SevenNet-l3i5 (machine-learned potential) gives the neutral point defect V_Nb in KAl2NbO6 (C2/c, no. 15) (40-atom simulation cell, with respect to the elemental phases) an E_form of 14.5 eV. PET-OMAD-S (machine-learned potential) predicts that ZnSiSbAs (I212121) has a shear modulus (VRH average) of 34.74 GPa, a VRH-averaged elastic modulus E of 87.70 GPa, a highest zone-center phonon frequency of the computed cell of 360.3 cm⁻¹, a Poisson's ratio (Voigt–Reuss–Hill average) of 0.262, a longitudinal sound velocity vl (polycrystalline) of 4.648 km s⁻¹ and a transverse elastic wave velocity in the polycrystal of 2.639 km s⁻¹. TM predicts that a neutral V vacancy in NbVW2 (F-43m) (32-atom cell) has a density of states within about 0.4 eV of the Fermi energy of 0.839 states/eV per atom. PBEsol gives Pd7PtGe4Si4 (Fmm2, no. 42) (middle dopant pair) a density of states within about 0.4 eV of the Fermi energy of 0.263 states/eV per atom and a defect pairing energy (negative when pairing is favourable) of 0.009 eV. LDA gives GeC7 (Cm) an atomic volume of 7 Å³ per atom. HSE06 predicts that As substituting for Te (6-fold site) in CsYZnTe3 (Cmcm) (1 in 18) has a computed largest energy gap near the Fermi level of 1.996 eV and a computed electronic gap between occupied and empty levels of 0.000 eV. HISS predicts that the point defect Ti_Ta (site 1 of 4) in ordered Ta1.6Nb0.4C (P-1, no. 2) (1 out of 16) has a density of states within about 0.4 eV of the Fermi energy of 0.181 states/eV per atom. HSE06 gives a (100)-oriented barium copper sulfur fluoride surface (P4/nmm, no. 129) (8.1 Å slab) an E_vac − E_CBM of 1.5 eV. HSE06 predicts that ScTi2InC (P2/m, no. 10) has a density of states within about 0.4 eV of the Fermi energy of 0.476 states/eV per atom. r2SCAN gives the (100) surface of Nb2Co2In (P4/mbm) (14.0 Å film) a nearest-neighbor distance averaged over all atoms of 2.519 Å, an extent of the slab's atomic coordinates along the surface normal of 12.40 Å and a smallest interatomic separation of 2.393 Å. SOGGA predicts that the point defect Al_Ge in Sc4Ge2Sb (I-42d, no. 122) (1 out of 8) has a density of states within about 0.4 eV of the Fermi energy of 0.743 states/eV per atom. r2SCAN predicts that La4Ag3Cu (P4/mmm, no. 123) has an atomic volume of 27 Å³ per atom. r2SCAN predicts that NpPd3 (P63/mmc) has a magnetization M of 0.9 μB/atom. HSE06+D3 gives an atomically thin sheet of ordered In2SSe1.5Te0.5 (Pm, no. 6) (number of layers: 1) (remark: doubtful) an ionisation energy of 6.2 eV. TASK gives the point defect In_Ga in Ti4NiGaN2 (P-6m2, no. 187) (1 out of 4) a density of states within about 0.4 eV of the Fermi energy of 0.572 states/eV per atom. r²SCAN+rVV10 gives NbF4 (I4/mmm) an enthalpy of formation of -3.2 eV atom⁻¹. WC predicts that the point defect Cl_Br in a sheet of ZrS2Br2 (x_Cl = 25%) has a computed largest energy gap near the Fermi level of 1.492 eV and a computed electronic gap between occupied and empty levels of 1.492 eV. PBEsol gives Mg4La2RhAg (Amm2, no. 38) a density of states within about 0.4 eV of the Fermi energy of 0.614 states/eV per atom. r²SCAN+D3(BJ)-ATM gives LaAuZn2 (Cmcm, no. 63) (remark: doubtful: it includes the strain energy of another functional's geometry) an enthalpy of formation of -0.6 eV atom⁻¹. optB88-vdW gives Ag2HfCl6 (P-31m, no. 162) a computed min. direct gap of 2.726 eV. LDA gives the (010) surface of InCdBr3 (Pnma) (8.1 Å film) an ionisation energy of 6.2 eV. HSE12s gives a (010)-oriented ordered Mg0.2Cd0.8Se surface (Cm, no. 8) (4.3 Å slab) a computed min. direct gap of 3.003 eV. PBEsol gives a (110) film of Ca2PdAu (about 10 Å thick, with Ba for the outermost Ca) an E_vac − EF of 2.0 eV. HSE06 predicts that a sheet of MoTe2 (P-6m2) (1 layer) has an ionisation energy of 5.2 eV. Experimentally, MoTe2 (P63/mmc) has an ionisation energy of 4.9 eV ((0001) face, photoemission).